* ordered Ge0.625Si0.375 [#115]: PBEsol elastic stiffness c33 130.2 GPa, elastic stiffness c44 65.12 GPa, Poisson's ratio (Hill) 0.223, empirically predicted hardness H_V 8.100 GPa, longitudinal wave velocity of the polycrystalline aggregate 5.942 km/s, aggregate shear-wave velocity V_S 3.549 km/s
* B2CO [I-42d]: SevenNet-0 (machine-learned potential) formation enthalpy -0.78 eV per atom